Calculated properties

[r²SCAN molecular dynamics] hydroxylated monoclinic HfO2(-111), with 2.3 terminal OH and 2.3 bridging OH per nm², after 3.1 exchanges per nm² of OH for Cl, one impact of a neutral 50 eV Ar atom, incident along the normal, aimed at a point 0.1 Å from the highest Hf atom, on a line that passes 1.87 Å from O at the top and 0.10 Å from Hf 1.0 Å below the top, slab at 0 K (remark: not checked against measurements; the pseudopotentials make the closest collision's repulsion too high; the total energy wasn't well conserved; one trajectory, not a mean): outgoing kinetic energy of the scattered argon projectile = 21.74 eV, ratio of outgoing to incoming kinetic energy for scattered argon = 43.5 %
[RPBE on r²SCAN geometries] TaN (P-62m), vacancy-assisted Mo migration, substitutional on the Ta site, paired with a Ta vacancy, chemical potentials limited by the elemental phases or spontaneous vacancy formation, competing compounds neglected (remark: the same calculation in r2SCAN missed its lab check; may not be converged with the cell's size; diffusion in real samples may be far faster): activation energy for diffusion including vacancy formation in the tantalum-rich limit = 5.97 eV, activation energy for diffusion including vacancy formation in the nitrogen-rich limit = 4.00 eV
[transition-state theory on PBEsol with r²SCAN+rVV10's prefactor] single Ag atom adsorbed on Cu(110) at a biaxial strain of −1.5% (remark: not checked against measurements): adatom hop rate per path along the second-easiest diffusion direction at 25 °C = 1.4e-05 s⁻¹, adatom hop rate per path along the second-easiest diffusion direction at 100 °C = 0.042 s⁻¹, adatom hop rate per path along the second-easiest diffusion direction at 250 °C = 390 s⁻¹, adatom hop rate per path along the second-easiest diffusion direction at 400 °C = 62000 s⁻¹
[r²SCAN+rVV10] free-standing (0001) film of 8 cation layers cut from hexagonal (P-3m1) La2O3, indices in the a, b, c = 3.9, 3.9, 6.1 Å setting, adsorbate-free (remark: not checked against measurements): E_surf (mean of both faces) = 0.97 J/m2, energy relative to bulk hexagonal (P-3m1) phase = 203.1 meV per cation, abs(E_vac(top face) − E_vac(bottom face)) = 0.00 eV